When BeSiSb2 in #122 is calculated with HSE06, the E_form is 0.01 eV per atom.

When Mg2LaYNi4Ga4 in C2/m is calculated with HSE06, the E_form is -0.51 eV per atom.

When CaMg5P4 in #164 is calculated with PBEsol, the E_form is -0.81 eV per atom.

When Ti2GaN in P63/mmc is calculated with WC (remark: doubtful: it includes the strain energy of another functional's geometry), the E_form is -1.35 eV per atom.

We ran PBEsol on SiGe9 in R3m and found that its E_form is 0.01 eV per atom.

We ran RPA@r2SCAN on Hf2MoPt in Fm-3m and found that its E_form is -0.65 eV per atom.

We ran PET-MAD-S 1.6 (machine-learned potential) on Mo3PtGeSi3 in #99 and found that its E_form is -0.15 eV per atom.

We ran HSE06 on Y3PBi2 in #164 and found that its E_form is -1.34 eV per atom.